First-principles data

Li4SrSe2Br2 in P4/mmm, -1.5% uniaxial strain along [110]; PBE; cell volume per atom: 25.9 Å3/atom